Calculated properties

HSE06-D3(BJ) on r2SCAN+rVV10 geometries predicts that BP on WSSe (Se-W-S from the bottom) in AbA Ac stacking (sites labeled bottom to top, uppercase for anions and lowercase for cations, strained to the same lattice parameter) (remark: not checked against measurements; sensitive to the layer spacing, which this method didn't relax) has an energy referenced to the AbA Ba stacking configuration of 41.12 meV per unit cell.